Simulation summary

SG4 predicts that Rb2KNbO4 (I-42m, No. 121) has a theoretical widest DOS gap near the Fermi level EF of 3.453 eV and a theoretical HOMO-LUMO gap of 3.453 eV.
PET-OMAD-S (machine-learned potential) gives Rb2CdSn (Cmcm, No. 63) a bulk modulus B of 13 GPa.
PBEsol gives a (110) slab of VIrCoAl (F-43m, No. 216) (4.2-Å-thick slab) a specific surface energy of 2.29 J/m^2.
PET-OMat-S (machine-learned potential) predicts that a (001) slab of PtNi2 (I41/amd, No. 141) (5.5-Å-thick slab) has a specific surface energy of 2.01 J/m^2.
r²SCAN+rVV10 predicts that a freestanding sheet of Sn4Ge4Se5Te3 (Pm, No. 6) (1-layer slab) (remark: doubtful: the cells may differ in a second way, such as a distortion that only some of them made, so their differences needn't come from the stated change) has a cleavage energy Ecl of 0.57 J/m^2.
PBEsol predicts that NbCoSi (Pnma, No. 62) has a formation enthalpy of -0.81 eV atom⁻¹.
r²SCAN+D3(BJ) gives HfSeTe (Pm, No. 6) a unit-cell edge length a of 6.679 Å, a lattice parameter b of 3.861 Å and a unit cell dimension c of 13.22 Å.
PBEsol predicts that Sb substituting for Se (next to 3 Cd and 1 Hg) in Cd3HgSe2Te2 (Pm) (1 in 8) (remark: doubtful: the moment doesn't fit the electron count, so bands are partly filled on this k-mesh) has a theoretical HOMO-LUMO gap of 0.000 eV.